Simulation summary

| Crystal | Case | Functional | Remark | Standard Gibbs free energy change at 25 °C [kJ mol⁻¹] |
|---|---|---|---|---|
| aqueous conversion of [Ru(C2H4NO2)(H2O)4]²⁺ (octahedral, doublet, ligand bound by 1 amine N and 1 carboxyl O) to [Ru(C2H5NO2)(OH)(H2O)4]²⁺ (octahedral, doublet, ligand bound by 1 carboxyl O, protonated at amine N) | balanced by liquid water; ligand, in any protonation state: glycinate | PBE0-D3(BJ)/SMD//B3LYP-D4 with no outer waters | not checked against measurements | 25.6 |
| the aqueous conversion of [YF4(H2O)3]⁻ (distorted capped trigonal prismatic, singlet) to [YF4(H2O)2]⁻ (octahedral, singlet) | balanced by liquid water | PBE0-D3(BJ)/SMD//B3LYP-D4 with no outer waters | not checked against measurements | -19.6 |
| aqueous conversion of [TiCl(H2O)5]³⁺ (octahedral, singlet) to [TiCl(H2O)6]³⁺ (pentagonal bipyramidal, singlet) | balancing H2O in the liquid state | ωB97M-V/SMD//B3LYP-D4 with 12 explicit outer waters and a learned potential's vibrations | not checked against measurements; unsure by about 10 kJ/mol | 40.0 |
| aqueous conversion of [Ru(C2HO4)(H2O)5]²⁺ (octahedral, doublet, ligand bound by 1 carboxyl O, protonated at carboxyl O) to [Ru(C2HO4)(H2O)4]²⁺ (octahedral, doublet, ligand bound by 2 carboxyl O, protonated at carboxyl O) | balanced by liquid water; ligand, in any protonation state: oxalate | LC-ωPBE-D3(BJ)/SMD//B3LYP-D4 with no outer waters | not checked against measurements | -2.7 |
| aqueous conversion of [Zn(C2H3O2)(H2O)5]⁺ (octahedral, singlet, ligand bound by 1 carboxyl O) to [Zn(C2H3O2)(H2O)3]⁺ (trigonal bipyramidal, singlet, ligand bound by 2 carboxyl O) | balanced by liquid water; ligand, in any protonation state: acetate | r²SCAN-D4/SMD//B3LYP-D4 with no outer waters | not checked against measurements | 15.0 |
| aqueous conversion of [In(C2H7O7P2)(H2O)4]²⁺ (octahedral, singlet, ligand bound by 2 phosphoryl O, protonated at alcohol O and phosphoryl O ×3) to [In(C2H7O7P2)(H2O)6]²⁺ (pentagonal bipyramidal, singlet, ligand bound by 1 phosphoryl O, protonated at alcohol O and phosphoryl O ×3) | balanced by liquid water; ligand, in any protonation state: 1-hydroxyethane-1,1-diphosphonate | ωB97M-V/SMD//B3LYP-D4 with no outer waters | not checked against measurements | 32.2 |
| the aqueous conversion of [Ti(PO4)(OH)3(H2O)]²⁻ (distorted octahedral, singlet, ligand bound by 2 phosphoryl O) to [Ti(PO4)(OH)3]²⁻ (trigonal bipyramidal, singlet, ligand bound by 2 phosphoryl O) | balanced by liquid water; ligand, in any protonation state: phosphate | LC-ωPBE-D3(BJ)/SMD//B3LYP-D4 with no outer waters | not checked against measurements | -5.8 |
| aqueous conversion of [LaF3(OH)(H2O)3]⁻ (distorted capped trigonal prismatic, singlet) to [LaF3(OH)(H2O)]⁻ (trigonal bipyramidal, singlet) | balancing H2O in the liquid state | LC-ωPBE-D3(BJ)/SMD//B3LYP-D4 with no outer waters | not checked against measurements | -22.4 |
| aqueous conversion of [Fe(NO3)(OH)(H2O)4]⁺ (octahedral, sextet, ligand bound by 1 O) to [Fe(NO3)(OH)(H2O)3]⁺ (octahedral, sextet, ligand bound by 2 O) | balanced by liquid water; ligand, in any protonation state: nitrate | LC-ωPBE-D3(BJ)/SMD//B3LYP-D4 with no outer waters | not checked against measurements; a structure keeps a stray imaginary mode | -4.7 |
| aqueous conversion of [Zn(P2O7)(H2O)4]²⁻ (octahedral, singlet, ligand bound by 2 phosphoryl O) to [Zn(P2O7)(H2O)3]²⁻ (trigonal bipyramidal, singlet, ligand bound by 2 phosphoryl O) | balanced by liquid water; ligand, in any protonation state: pyrophosphate | ωB97M-V/SMD//B3LYP-D4 with no outer waters | not checked against measurements | 4.8 |
| the aqueous conversion of [Co(C2HO4)(H2O)5]⁺ (octahedral, quartet, ligand bound by 1 carboxyl O, protonated at carboxyl O) to [Co(C2HO4)(H2O)4]⁺ (octahedral, quartet, ligand bound by 2 carboxyl O, protonated at carboxyl O) | balanced by liquid water; ligand, in any protonation state: oxalate | r²SCAN-D4/SMD//B3LYP-D4 with no outer waters | not checked against measurements | -9.8 |
| aqueous conversion of [Ge(H2PO4)(OH)3(H2O)] (trigonal bipyramidal, singlet, ligand bound by 1 phosphoryl O, protonated at phosphoryl O ×2) to [Ge(H2PO4)(OH)3] (tetrahedral, singlet, ligand bound by 1 phosphoryl O, protonated at phosphoryl O ×2) | balanced by liquid water; ligand, in any protonation state: phosphate | LC-ωPBE-D3(BJ)/SMD//B3LYP-D4 with no outer waters | not checked against measurements | -6.2 |
| the aqueous conversion of [Fe(CN)(H2O)5]⁺ (octahedral, quintet, ligand bound by 1 C) to [Fe(CN)(H2O)4]⁺ (trigonal bipyramidal, quintet, ligand bound by 1 C) | balanced by liquid water; ligand, in any protonation state: cyanide | r²SCAN-D4/SMD//B3LYP-D4 with no outer waters | not checked against measurements | 11.5 |
| aqueous reaction [SnF(OH)4(H2O)]⁻ (OC-6, S = 0) → [SnF(OH)4]⁻ (TBPY-5, S = 0) | balancing H2O in the liquid state | LC-ωPBE-D3(BJ)/SMD//B3LYP-D4 with no outer waters | not checked against measurements | -6.7 |
| aqueous conversion of [Fe(CN)5(H2O)]³⁻ (octahedral, singlet, ligand bound by 5 C) to [Fe(CN)5]³⁻ (trigonal bipyramidal, quintet, ligand bound by 5 C) | balanced by liquid water; ligand, in any protonation state: cyanide | ωB97M-V/SMD//B3LYP-D4 with no outer waters | not checked against measurements; a species may have a lower form | 44.2 |
| aqueous conversion of [Ru(N2H4)(H2O)5]³⁺ (octahedral, doublet, ligand bound by 1 amine N) to [Ru(N2H5)(OH)(H2O)4]³⁺ (octahedral, doublet, ligand bound by 1 amine N, protonated at amine N) | balanced by liquid water; ligand, in any protonation state: hydrazine | ωB97M-V/SMD//B3LYP-D4 with 12 explicit outer waters and a learned potential's vibrations | not checked against measurements; unsure by about 10 kJ/mol | 10.0 |
| the aqueous conversion of [Ti(C3H3O4)2(OH)2(H2O)] (distorted octahedral, singlet, ligand bound by 3 carboxyl O, protonated at carboxyl O ×2) to [Ti(C3H2O4)(C3H3O4)(OH)(H2O)] (octahedral, singlet, ligand bound by 4 carboxyl O, protonated at carboxyl O) | balanced by liquid water; ligand, in any protonation state: malonate | LC-ωPBE-D3(BJ)/SMD//B3LYP-D4 with no outer waters | not checked against measurements | -2.2 |
| the aqueous conversion of [Zn(C2H6O7P2)(H2O)4] (octahedral, singlet, ligand bound by 2 phosphoryl O, protonated at alcohol O and phosphoryl O ×2) to [Zn(C2H6O7P2)(H2O)4] (trigonal bipyramidal, singlet, ligand bound by 1 phosphoryl O, protonated at alcohol O and phosphoryl O ×2) | ligand, in any protonation state: 1-hydroxyethane-1,1-diphosphonate | LC-ωPBE-D3(BJ)/SMD//B3LYP-D4 with no outer waters | not checked against measurements | 2.9 |
| aqueous conversion of [Hg(C3H4N2)(H2O)5]²⁺ (distorted octahedral, singlet, ligand bound by 1 ring N, protonated at ring N) to [Hg(C3H4N2)(H2O)]²⁺ (linear, singlet, ligand bound by 1 ring N, protonated at ring N) | balanced by liquid water; ligand, in any protonation state: imidazole | r²SCAN-D4/SMD//B3LYP-D4 with no outer waters | not checked against measurements | 18.0 |
| the aqueous conversion of [Al(C6H4O2)2(H2O)2]⁻ (octahedral, singlet, ligand bound by 4 phenolic O) to [Al(C6H4O2)2(H2O)]⁻ (trigonal bipyramidal, singlet, ligand bound by 4 phenolic O) | balanced by liquid water; ligand, in any protonation state: catecholate | LC-ωPBE-D3(BJ)/SMD//B3LYP-D4 with no outer waters | not checked against measurements | -4.5 |
| conversion of singlet distorted octahedral [TiF(OH)3(H2O)2] to singlet trigonal bipyramidal [TiF(OH)3(H2O)] in aqueous solution | balancing H2O in the liquid state | ωB97M-V/SMD//B3LYP-D4 with no outer waters | not checked against measurements | -4.7 |
| aqueous conversion of [Fe(NH3)2(OH)(H2O)2]⁺ (trigonal bipyramidal, quintet) to [Fe(NH3)2(OH)(H2O)3]⁺ (octahedral, quintet) | balancing H2O in the liquid state | ωB97M-V/SMD//B3LYP-D4 with 12 explicit outer waters and a learned potential's vibrations | not checked against measurements; unsure by about 10 kJ/mol | 6.0 |
| the aqueous conversion of [In(C2H6O2)(H2O)5]³⁺ (octahedral, singlet, ligand bound by 1 alcohol OH, protonated at alcohol O and coordinated alcohol O) to [In(C2H6O2)(H2O)7]³⁺ (square antiprismatic, singlet, ligand bound by 1 alcohol OH, protonated at alcohol O and coordinated alcohol O) | balanced by liquid water; ligand, in any protonation state: ethylene glycol | r²SCAN-D4/SMD//B3LYP-D4 with no outer waters | not checked against measurements | 19.6 |
| aqueous conversion of [Au(C2H5NO2)(OH)(H2O)2]²⁺ (square planar, singlet, ligand bound by 1 amine N, protonated at carboxyl O) to [Au(C2H4NO2)(H2O)2]²⁺ (square planar, singlet, ligand bound by 1 amine N and 1 carboxyl O) | balanced by liquid water; ligand, in any protonation state: glycinate | LC-ωPBE-D3(BJ)/SMD//B3LYP-D4 with no outer waters | not checked against measurements | -15.9 |
| aqueous conversion of [MoCl3(OH)(H2O)2] (octahedral, triplet) to [MoCl3(OH)(H2O)2] (octahedral, singlet) | - | PBE0-D3(BJ)/SMD//B3LYP-D4 with no outer waters | not checked against measurements | 87.7 |
| aqueous conversion of [Sb(HPO4)(OH)2(H2O)]⁻ (seesaw, singlet, ligand bound by 1 phosphoryl O, protonated at phosphoryl O) to [Sb(HPO4)(OH)2]⁻ (trigonal pyramidal, singlet, ligand bound by 1 phosphoryl O, protonated at phosphoryl O) | balanced by liquid water; ligand, in any protonation state: phosphate | PBE0-D3(BJ)/SMD//B3LYP-D4 with no outer waters | not checked against measurements | -5.1 |
| aqueous conversion of [Ru(C2O4)(H2O)4]⁺ (octahedral, doublet, ligand bound by 2 carboxyl O) to [Ru(C2HO4)(OH)(H2O)4]⁺ (octahedral, doublet, ligand bound by 1 carboxyl O, protonated at carboxyl O) | balanced by liquid water; ligand, in any protonation state: oxalate | PBE0-D3(BJ)/SMD//B3LYP-D4 with no outer waters | not checked against measurements | 26.9 |
| aqueous conversion of [Zr(C2H4NO2)(OH)3(H2O)] (distorted octahedral, singlet, ligand bound by 1 amine N and 1 carboxyl O) to [Zr(C2H4NO2)(OH)3(H2O)2] (capped octahedral, singlet, ligand bound by 1 amine N and 1 carboxyl O) | balanced by liquid water; ligand, in any protonation state: glycinate | ωB97M-V/SMD//B3LYP-D4 with no outer waters | not checked against measurements | 11.6 |
| aqueous conversion of [Cd(NO3)2(H2O)4] (pentagonal bipyramidal, singlet, ligand bound by 3 O) to [Cd(NO3)2(H2O)3] (pentagonal bipyramidal, singlet, ligand bound by 4 O) | balanced by liquid water; ligand, in any protonation state: nitrate | r²SCAN-D4/SMD//B3LYP-D4 with no outer waters | not checked against measurements | -1.5 |
| the aqueous conversion of [Al(C6H6O7)(H2O)3]⁺ (octahedral, singlet, ligand bound by 1 alcohol OH and 2 carboxyl O, protonated at carboxyl O and coordinated alcohol O) to [Al(C6H6O7)(H2O)4]⁺ (octahedral, singlet, ligand bound by 1 alcohol O and 1 carboxyl O, protonated at carboxyl O ×2) | balanced by liquid water; ligand, in any protonation state: citrate | ωB97M-V/SMD//B3LYP-D4 with no outer waters | not checked against measurements | 21.1 |
| aqueous conversion of [As(C2H4NO2)(OH)2] (seesaw, singlet, ligand bound by 1 amine N and 1 carboxyl O) to [AsO(C2H4NO2)] (trigonal pyramidal, singlet, ligand bound by 1 amine N and 1 carboxyl O) | balanced by liquid water; ligand, in any protonation state: glycinate | r²SCAN-D4/SMD//B3LYP-D4 with no outer waters | not checked against measurements | 9.9 |
| the aqueous conversion of [ZrF5(H2O)]⁻ (octahedral, singlet) to [ZrF5(H2O)2]⁻ (capped octahedral, singlet) | balanced by liquid water | ωB97M-V/SMD//B3LYP-D4 with 12 explicit outer waters and a learned potential's vibrations | not checked against measurements; unsure by about 10 kJ/mol | 23.0 |